First-principles data

The ligand transfer F* + TiCl4 → Cl* + TiFCl3, which hands Cl to a top Hf atom (originally bonded to 5 F and 1 O) on amorphous HfO2 with 6.7 F per nm² (1.19 nm² cell) was studied in r2SCAN+rVV10 (remark: one patch of a glass that a learned potential made; the surface is metastable, as it has a lower form), where its r(Cl–Hf) for the newly formed bond, product equals 2.35 Å.